DFT results

compound; symmetry; system; functional; remark; result
interstitial H near the interfaces of the Si(001)/SiO2/Hf0.5Zr0.5O2 stack; -; upper (001) Si/SiO2 face, interface 1, 6.5 Å into Si, bonded to 2 Si (charge +1) or 1 Si (charge -1); r2SCAN; "one site in one model; a metastable level in HSE06; its depth differs with its charge; the same calculation in HSE06 missed its lab check"; transition level above valence band of Si (+1/0) 0.60 eV
amorphous InGaZnO4 (cooled at 3 K/ps); -; "O atom (bonded to 1 In, 1 Ga and 2 Zn; 3.06 Å from the defect) at interstitial H (charge +1; as a hydroxyl; nearest metals In at 2.6 Å, Zn at 2.6 Å, In at 2.6 Å, Ga at 2.7 Å and Zn at 2.9 Å)"; LAK on r2SCAN geometries; "such values missed their lab check; a learned potential made the glass; includes a lasting rearrangement of the glass"; quadrupole coupling C_Q of ¹⁷O 2.91 MHz
monoclinic HfO2; P21/c; Mo on Hf's site, in its lowest form at each charge; HSE06; "the supercell may bias an open shell's anisotropy; not checked against measurements"; "transition level above the valence band top at a hydrostatic volume change of -1.5% (0/-1) 4.065 eV; transition level above the valence band top at a hydrostatic volume change of +1.5% (0/-1) 3.847 eV; transition level above the valence band top at -2% biaxial strain in the (001) plane (0/-1) 4.138 eV; transition level above the valence band top at +2% biaxial strain in the (001) plane (0/-1) 3.819 eV; transition level above the valence band top at -1% strain under uniaxial stress along [100] (0/-1) 4.019 eV; transition level above the valence band top at +1% strain under uniaxial stress along [100] (0/-1) 3.878 eV"
amorphous InGaZnO_x (In/Ga/Zn molar ratio 1/3/2); -; "O atom (bonded to 1 In and 2 Ga; 3.01 Å from the defect) at an O vacancy holding one H (charge +1; as H on metal; the missing O was bonded to 2 Ga and 1 Zn; nearest metals Ga at 1.7 Å, Zn at 1.9 Å, Ga at 2.1 Å, Ga at 2.9 Å and In at 3.5 Å)"; r2SCAN; "not checked against measurements; a learned potential made the glass; without the cell's charged background, about 0.2 eV higher per unit of positive charge; with the core hole its sign may differ"; "initial-state O 1s binding-energy shift (relative to its element's mean in the defect-free film) 0.02 eV; initial-state O 1s binding-energy shift (relative to the same atom without the defect) -0.13 eV"
F⁻-induced scission of the Ge-H bond of Ge(GeH3)F2-H (a Ge model cluster) in water; -; microsolvated by 3 extra waters, 1 mol/L etchant, associative route, not the most favorable path found; ωB97M-V/SMD//B3LYP-D4; "this method missed its lab check; rough, as a constrained structure stands in for a saddle; ωB97M-V's barriers for Ge and SiGe are far above those from measured etch rates"; Gibbs energy barrier at 25 °C (largest rise from the reactants or any minimum reached first) 142.8 kJ/mol
reaction CoCp(CO)2* → Co(CO)2* + (Cp)* on Co/Si-terminated CoSi2(110); -; -; optB88-vdW//rev-vdW-DF2; this method puts whole depositions too far uphill; reaction energy (each species adsorbed separately) -0.61 eV
gaseous SnHBr; -; name: bromohydridotin; CCSD(T)//ωB97X-D3(BJ); not checked against measurements; "vertical ionization energy 9.19 eV; adiabatic ionization energy 8.99 eV; vertical electron affinity 1.33 eV; adiabatic electron affinity 1.49 eV; anion vertical detachment energy 1.56 eV"
Au; Fm-3m; free-standing 0.44 nm thick (110) film, 3 atomic layers, 300 K, current along [1-10]; PBEsol + non-self-consistent spin-orbit coupling on rescaled r2SCAN geometries; not checked against measurements; "ballistic conductance per width 5.77 G₀/nm; ballistic conductance per cross-sectional area 1.03 ×10¹⁵ S/m²; ratio to the bulk's ballistic conductance per area 1.13; ratio to the bulk's conductivity (at the same constant relaxation time) 1.06"
bare (110) face of tungsten; -; "reaction HfCl4 → HfCl3* + Cl* at a full inhibitor layer of 1,2,4-triazole (bound by triazole → C2H3N3*; 2.7 per nm²), less one molecule per cell,, 1.48 nm² supercell"; optB88-vdW//r2SCAN+rVV10; "not checked against measurements; an unconfirmed saddle"; "transition-state energy (relative to the separated reactants) -2.87 eV; activation barrier (from the adsorbed state) 0.16 eV; shift of the transition-state energy by the inhibitor (inhibited less uninhibited surface, each at its best site) -0.43 eV"
wet-etch step in which aqueous H3O⁺ cleaves the Si-Si bond of the Si cluster model Si(SiH3)(OH)2-SiH3 by acid hydrolysis; -; microsolvated by 3 extra waters, 1 mol/L etchant, associative route, not the most favorable path found; r2SCAN-D4/SMD//B3LYP-D4; "this method missed its lab check; probably too high, as the hydronium must stay beside the bond"; Gibbs energy barrier at 25 °C (largest rise from the reactants or any minimum reached first) 140.6 kJ/mol
Ta(CH3C(CH2)CH3)I4 adsorbed on Al-terminated Al3Ta(110); -; -; rev-vdW-DF2; -; "net Bader charge on the adsorbate -2.51 e; work function change on adsorption (one adsorbate per 1.4 nm²) 1.05 eV; highest harmonic wavenumber of the adsorbate 3003 cm-1"
otherwise H-covered Si(110); -; "band of the bend of SiH bonded to Si (mixed with the bend of SiH bonded to three Si; one mode per cell) at the reacting site after the step SiH3* → SiH* + H2(g) (at two bonded surface atoms (Si-SiH3 and Si-H)), 1.3 nm² cell"; PBEsol; "not checked against measurements; the product may have lower forms; rough, from few k-points"; infrared intensity (per cell, summed over both in-plane directions) 170 km/mol